formula; case; theory; remark; transition level above valence band of Si0.25Ge0.75 (-2/-3) [eV]
germanium vacancy near the interface of SiO2 with the (001) surface of relaxed Si0.25Ge0.75; at a depth of 6.1 Å in the Si0.25Ge0.75 from interface 2, with 3 Ge + 1 Si as nearest neighbors; DFT (r2SCAN); "one site in one model; one charge is only metastable; a nearby site is lower; a lower state of another sort isn't counted; the same calculation in HSE06 missed its lab check"; 0.61